Simulation summary

HSE06 ΔSCF predicts that an added Se atom (bonded to 2 Si at 2.29 to 2.30 Å and 1 Al at 2.38 Å; 1.4 Å into the amorphous Si3N4 from the interface at the metal face (0001) of Al0.25Ga0.75N) at an N dangling bond (backed by two Si and one Al) with Se in place of the N (charge +2; 1.4 Å into the amorphous Si3N4 from the interface at the metal face (0001) of Al0.25Ga0.75N) in a stack of Si3N4 on the polar faces of Al0.25Ga0.75N (remark: atoms' shifts narrowly missed their lab check; one small model of the interface; includes a wider rearrangement of the stack; its carriers may lie in a trap of the stack's own; a bond of the stack has broken) has a Se 3d binding energy relative to gas-phase H₂Se (solid referenced to the Al₀.₂₅Ga₀.₇₅N valence band maximum, gas to the vacuum level) of -9.21 eV.